r2SCAN+rVV10 run on Sb2C6PF9 (Pm) finished: theoretical E_g = 0.0 eV
HSE06 hybrid DFT run on CaThN2 (I41/amd) finished: theoretical E_g = 1.9 eV
HSEsol run on CuPS (Pnma) finished: theoretical E_g = 0.5 eV
HSE06 hybrid DFT run on wurtzite MgTe (P63mc) finished: theoretical E_g = 3.3 eV [experiment: band gap 3.49 eV (β, wurtzite, direct)]